r2SCAN+rVV10 predicts that Hg<sub>3</sub>Tl<sub>2</sub>S<sub>4</sub> (C2/c, no. 15) has a root-mean-square displacement of Tl along one axis at 298 K of 0.166 angstrom, a root-mean-square displacement of Hg along one axis at 298 K of 0.153 angstrom and a root-mean-square displacement of S along one axis at 298 K of 0.136 angstrom.
DFT (r2SCAN) gives Pa<sub>4</sub>MgO<sub>10</sub> (I4/m, no. 87) a root-mean-square displacement of Mg along one axis at 298 K of 0.152 angstrom, a root-mean-square displacement of Pa along one axis at 298 K of 0.055 angstrom and a root-mean-square displacement of O along one axis at 298 K of 0.085 angstrom.